Simulation summary

Within a collision-limit estimate on r2SCAN-D4//PBE0-D3(BJ), the gas-phase reaction Sb(OtBu)3 → Sb(OtBu)2 + OtBu (remark: not checked against measurements) is found to have an upper-limit estimate of log10(k∞ / s⁻¹) at T = 200 °C of -12.9, an upper-limit estimate of log10(k∞ / s⁻¹) at T = 300 °C of -7.0 and an upper-limit estimate of log10(k∞ / s⁻¹) at T = 400 °C of -2.9.

the gas-phase reaction AsMe2(NH2) → AsMe2 + NH2 was studied in a collision-limit estimate on ωB97M(2)//PBE0-D3(BJ) (remark: not checked against measurements), where its upper-limit estimate of log10(k∞ / s⁻¹) at T = 200 °C equals -14.6, its upper-limit estimate of log10(k∞ / s⁻¹) at T = 300 °C equals -9.0 and its upper-limit estimate of log10(k∞ / s⁻¹) at T = 400 °C equals -5.0.

Within a collision-limit estimate on ωB97M(2)//PBE0-D3(BJ), the gas-phase reaction TaF4I → TaF3I + F (remark: not checked against measurements) is found to have an upper-limit estimate of log10(k∞ / s⁻¹) at T = 200 °C of -44.4, an upper-limit estimate of log10(k∞ / s⁻¹) at T = 300 °C of -33.5 and an upper-limit estimate of log10(k∞ / s⁻¹) at T = 400 °C of -25.9.

the gas-phase reaction AsPh3 → AsPh2 + Ph was studied in a collision-limit estimate on ωB97M(2)//PBE0-D3(BJ) (remark: not checked against measurements), where its upper-limit estimate of log10(k∞ / s⁻¹) at T = 200 °C equals -14.9, its upper-limit estimate of log10(k∞ / s⁻¹) at T = 300 °C equals -8.7 and its upper-limit estimate of log10(k∞ / s⁻¹) at T = 400 °C equals -4.3.

the gas-phase reaction Rh(Me-amd)(C2H4)2 → Rh(Me-amd)(C2H4) + C2H4 (Me-amd: N,N'-dimethylacetamidinato) was studied in a collision-limit estimate on PBE0-D3(BJ) (remark: not checked against measurements), where its upper-limit estimate of log10(k∞ / s⁻¹) at T = 200 °C equals 0.8, its upper-limit estimate of log10(k∞ / s⁻¹) at T = 300 °C equals 3.8 and its upper-limit estimate of log10(k∞ / s⁻¹) at T = 400 °C equals 6.0.

the gas-phase reaction NiI → Ni + I was studied in a collision-limit estimate on r2SCAN-D4//PBE0-D3(BJ) (remark: not checked against measurements; spin-orbit coupling is treated only roughly; a ground state's spin is unsure), where its upper-limit estimate of log10(k∞ / s⁻¹) at T = 200 °C equals -14.7, its upper-limit estimate of log10(k∞ / s⁻¹) at T = 300 °C equals -9.6 and its upper-limit estimate of log10(k∞ / s⁻¹) at T = 400 °C equals -6.0.

the gas-phase reaction NbCl4(OSiMe3) → NbCl4 + OSiMe3 was studied in a collision-limit estimate on CCSD(T)//PBE0-D3(BJ) (remark: not checked against measurements), where its upper-limit estimate of log10(k∞ / s⁻¹) at T = 200 °C equals -24.9, its upper-limit estimate of log10(k∞ / s⁻¹) at T = 300 °C equals -17.1 and its upper-limit estimate of log10(k∞ / s⁻¹) at T = 400 °C equals -11.7.

Within a collision-limit estimate on ωB97M-V//PBE0-D3(BJ), the gas-phase reaction Ga(OMe)3 → Ga(OMe)2 + OMe (remark: not checked against measurements) is found to have an upper-limit estimate of log10(k∞ / s⁻¹) at T = 200 °C of -20.1, an upper-limit estimate of log10(k∞ / s⁻¹) at T = 300 °C of -13.3 and an upper-limit estimate of log10(k∞ / s⁻¹) at T = 400 °C of -8.5.

the gas-phase reaction Ti(NMe2)3(OtBu) → Ti(NMe2)3 + OtBu was studied in a collision-limit estimate on ωB97M(2)//PBE0-D3(BJ) (remark: not checked against measurements), where its upper-limit estimate of log10(k∞ / s⁻¹) at T = 200 °C equals -31.8, its upper-limit estimate of log10(k∞ / s⁻¹) at T = 300 °C equals -22.8 and its upper-limit estimate of log10(k∞ / s⁻¹) at T = 400 °C equals -16.5.

the gas-phase reaction [AlMe2(OEt)]2 → 2 AlMe2(OEt) was studied in a collision-limit estimate on ωB97M(2)//PBE0-D3(BJ) (remark: not checked against measurements), where its upper-limit estimate of log10(k∞ / s⁻¹) at T = 200 °C equals -5.7, its upper-limit estimate of log10(k∞ / s⁻¹) at T = 300 °C equals -1.1 and its upper-limit estimate of log10(k∞ / s⁻¹) at T = 400 °C equals 2.2.

Within a collision-limit estimate on PBE0-D3(BJ), the gas-phase reaction InMe3(thf) → InMe3 + THF (thf: tetrahydrofuran) (remark: not checked against measurements; at the collision or kT/h limit) is found to have an upper-limit estimate of log10(k∞ / s⁻¹) at T = 300 °C of 13.1.

Within a collision-limit estimate on CCSD(T)//PBE0-D3(BJ), the gas-phase reaction Sc(NMe2)3 → Sc(NMe2)2 + NMe2 (remark: not checked against measurements) is found to have an upper-limit estimate of log10(k∞ / s⁻¹) at T = 200 °C of -21.5, an upper-limit estimate of log10(k∞ / s⁻¹) at T = 300 °C of -14.3 and an upper-limit estimate of log10(k∞ / s⁻¹) at T = 400 °C of -9.2.